Simulation summary

compound; space group; case; method; remark; result
MoH2; Fm-3m; -; PBEsol with the coupling to phonons; -; electronic heat capacity coefficient γel 5.21 mJ/(mol K²)
Ca2PbCl6; P-31m; -; PBEsol; -; computed energy gap 4.13 eV
Na3BiO4; P2/c; -; r2SCAN; -; "dn_avg/dP -0.94 10⁻³ per GPa; maximum stress-optic constant C 6.62 per TPa; maximum M2 (longitudinal acoustic mode) 3.50 10⁻¹⁵ s³/kg; Brillouin figure (n⁷p²/ρv)_max 11.5 10⁻⁹ m² s/kg"
BaH3Na; #167; -; r2SCAN; -; net spin moment 0.00 μB per atom
ordered Cd0.5Zn0.5O; #122; -; HSE06; -; net spin moment 0.00 μB per atom
GaN2P; #4; -; AMSET (r2SCAN's bands fitted to HSE06's, with spin-orbit coupling); -; "hole mobility at 300 K (AMSET) 161 cm²/Vs; AMSET thermopower at 300 K for 10¹⁹ cm⁻³ hole doping 215 μV/K; p-type conductivity at p = 10¹⁹ cm⁻³ and 300 K (AMSET) 119 S/cm; AMSET hole mobility along the second-best axis at 300 K 63 cm²/Vs; μp from AMSET at 300 K and 10¹⁹ holes/cm³ 74 cm²/Vs; intrinsic hole–polar-phonon scattering rate at 300 K 20.9 per ps"
HfPb5TaTe; #129; -; r2SCAN+rVV10; -; mean atomic volume 27.7 Å^3/atom
F4OPbTi; #5; -; r2SCAN+rVV10; -; computed energy gap 3.96 eV
NaBa4Bi3O12; Im-3m; -; r2SCAN; -; ΔHf -1.99 eV/atom
Ba2KLuO8Si2; #15; -; r2SCAN; -; net spin moment 0.00 μB per atom
Co2KP2; #139; -; r2SCAN; -; computed energy gap 0.00 eV
SrInN; P4/nmm; -; r2SCAN+rVV10; -; "largest plasma energy ħω_p along any direction 4.62 eV; plasma frequency anisotropy (ωp,max − ωp,min) 3.04 eV"
ClInS4Sb2; #12; -; HSE06+D3; -; ΔHf -0.57 eV/atom
Ni2ScSi2; #139; -; r2SCAN; -; "ρ_calc 5.29 g/cm^3; decomposition energy (negative if stable) -47 meV per atom; crystal binding energy relative to isolated atoms 5.34 eV/atom; N(EF) 0.68 per eV per atom"
half-Heusler GeHfPt; #216; -; HSE06; -; computed smallest direct gap 1.98 eV
O6PdV2; #10; -; r2SCAN; without LO-TO splitting; highest Γ-point phonon frequency 1019 1/cm
B2C6La; #191; -; r2SCAN; -; net spin moment 0.00 μB per atom
NiSiSr; #62; -; r2SCAN+rVV10, from the optical spectrum; -; Drude plasma energy ħω_p 2.39 eV
BaGa2O3S; #44; -; r2SCAN, for one domain at 0 K; -; magnitude of the longitudinal piezoelectric coefficient d33 along c 3.3 pC/N
YBe4Al4P8; P-3m1; -; PBEsol; -; "full-QHA αV/3 at 300 K (PBEsol) 4.9 ×10⁻⁶ K⁻¹; PBEsol thermal expansion mode cancellation ratio −α_neg/α_pos at 300 K 31 %"
ZnGa3As4; P-43m; -; PBEsol, Reuss's bound at 300 K; -; Reuss-averaged bulk modulus at 300 K (PBEsol) 65.5 GPa
delafossite CuScO2; R-3m; temperature: 300; r2SCAN; -; "direction-averaged phonon thermal conductivity of the isotopically pure crystal at 300 K from the Boltzmann transport equation with r2SCAN 23.49 W/m·K; four-phonon contribution to the total scattering rate of heat-carrying phonons at 300 K (BTE, r2SCAN) 17 %; phonon mean free path at which the normalized cumulative κL reaches 0.5 (BTE with r2SCAN, T = 300 K) 85.7 nm"
KAsS2; Cc; -; HSE06; -; computed smallest direct gap 2.76 eV
ordered LiIn1.5Al0.5; #51; -; r2SCAN; -; ΔHf -0.19 eV/atom